{"compound": "YHfNi", "space_group": "Cmcm", "method": "r2SCAN+rVV10", "largest atomic moment [μB]": 0.23, "magnetisation [T]": 0.00, "size of the spin polarisation at Fermi level [%]": 0.00, "lead of parallel spins over the best other order [meV per magnetic atom]": -5}
{"compound": "Ba₂Sr₆MnTi₇O₂₄", "space_group": "Cmm2", "method": "r2SCAN+U", "largest atomic moment [μB]": 2.60, "magnetisation [T]": 0.00, "lead of parallel spins over the best other order [meV per magnetic atom]": -4}